Calculated properties

intermediate of the gas-phase abstraction MoO2I2 + SiCl3 → MoO2I + SiCl3I, doublet, with both the old and the new bonds by ωB97X-D3(BJ) => S − S(separated reactants) at 298 K and 1 bar -157.5 J/(mol K), Σq_Hirshfeld (atoms of reactant 1) -0.20 e, net spin population on the first reactant fragment 0.98